{"compound": "Ga₆Cu₄La", "space_group": "P6̄m2, #187", "method": "DFT (r2SCAN)", "mean Bader charge on lanthanum atoms [e]": 1.47, "mean Bader charge on copper atoms [e]": -0.41, "mean Bader charge on gallium atoms [e]": 0.03}
{"compound": "K₃AmP₂O₈", "space_group": "P2₁/m, #11", "method": "DFT (r2SCAN)", "mean Bader charge on potassium atoms [e]": 0.87, "mean Bader charge on americium atoms [e]": 2.23, "mean Bader charge on phosphorus atoms [e]": 3.85, "mean Bader charge on oxygen atoms [e]": -1.57}